First-principles data

HSE06 run on tetragonal PdGa₂S₄ (I4/m) finished: calculated E_gap = 2.88 eV
HSE06 run on ScH3 (Fm-3m) finished: calculated E_gap = 0.00 eV